{"formula": "Mg₃Zn₂O₅", "sg": "C2/m", "xc": "PBE+D3(BJ)", "remark": "doubtful: it includes the strain energy of another functional's geometry", "formation energy from the elements [eV per atom]": -2.18}
{"formula": "GeSi3C3Sn", "sg": "Pmm2", "xc": "PBE+D3(BJ)", "remark": "doubtful: it includes the strain energy of another functional's geometry", "formation energy from the elements [eV per atom]": 0.23}
{"formula": "SiO₂ (silica)", "sg": "I4̄", "xc": "GGA-PBE", "formation energy from the elements [eV per atom]": -2.69, "experiment": "SiO2 (alpha, P3121): formation enthalpy -910.94 kJ/mol (298 K)"}
{"formula": "Sn₃Si₅GeC₉", "sg": "P31m", "xc": "GGA-PBEsol", "formation energy from the elements [eV per atom]": 0.28}
{"formula": "TaSnSe4", "sg": "P2/m", "xc": "vdW-DF-C09", "formation energy from the elements [eV per atom]": -0.57}
{"formula": "Nb₃C₂N", "sg": "P6₃22", "xc": "SCAN", "remark": "doubtful: it includes the strain energy of another functional's geometry", "formation energy from the elements [eV per atom]": -0.81}
{"formula": "NaLiAsPN₄", "sg": "I4̄", "xc": "GGA-PBE", "remark": "doubtful: it includes the strain energy of another functional's geometry", "formation energy from the elements [eV per atom]": -0.33}
{"formula": "hexagonal tantalum disilicide", "xc": "GGA-PBE", "formation energy from the elements [eV per atom]": -0.47, "experiment": "formation enthalpy -119.3 kJ/mol, or -0.4122 eV/atom (hexagonal)"}
{"formula": "WMoIrCo₂Cu₃", "sg": "Pm", "xc": "MS2", "remark": "doubtful: it includes the strain energy of another functional's geometry", "formation energy from the elements [eV per atom]": 0.17}
{"formula": "In₄TeSeS₂", "sg": "Pm", "case": "ultrathin sheet, 1 ML", "xc": "r2SCAN+D4", "remark": "doubtful: it includes the strain energy of another functional's geometry", "formation energy from the elements [eV per atom]": -0.60}
{"formula": "ZrTiNiSi₃", "sg": "Amm2", "xc": "PET-OMat-S (machine-learned potential)", "formation energy from the elements [eV per atom]": -0.54}
{"formula": "chalcopyrite magnesium silicon nitride", "xc": "LDA", "formation energy from the elements [eV per atom]": -1.47}